{"compound": "Sc6AgTe2", "space_group": "P-62m", "system": "(10-10) surface, 6.7 Å film", "method": "r2SCAN+rVV10", "theoretical band gap [eV]": 0.00}
{"compound": "ScAu2Zn", "space_group": "Fm-3m", "system": "(110) surface, 4.6 Å film", "method": "r2SCAN meta-GGA", "density of states within about 0.2 eV of the Fermi level [states/eV per atom]": 0.580}
{"compound": "hexagonal Bi2Ca3Sb", "space_group": "P63/mcm, no. 193", "method": "r2SCAN meta-GGA", "energy of formation [eV per atom]": -0.97}
{"compound": "tetragonal GeHf2", "space_group": "I4/mcm, no. 140", "method": "HSE12s", "density of states within about 0.4 eV of the Fermi level [states/eV per atom]": 0.296}
{"compound": "triclinic I4OS3Zr2", "space_group": "P1, no. 1", "method": "PBE0", "remark": "doubtful: it includes the strain energy of another functional's geometry", "energy of mixing from ZrS2I2 and ZrO2I2 in the P-1 structure [meV/atom]": -29.80}
{"compound": "LiSr2Fe2N3", "space_group": "C2/c", "system": "neutral N vacancy (6-fold site), 32-atom cell, from the pure elements", "method": "DFT (PBEsol)", "defect formation energy [eV]": 2.71}
{"compound": "monoclinic Fr2Te3Zn2", "space_group": "C2/m, no. 12", "system": "(010) slab, film thickness 8.9 Å", "method": "DFT (PBEsol)", "remark": "doubtful: the cells may differ in a second way, such as a distortion that only some of them made, so their differences needn't come from the stated change", "ionization potential [eV]": 4.45}
{"compound": "1T-tantalum carbosulfide", "space_group": "P-3m1, no. 164", "system": "isolated sheet, 3-layer slab", "method": "HSE06+D3(BJ)", "density of states within about 0.2 eV of the Fermi level [states/eV per atom]": 0.209}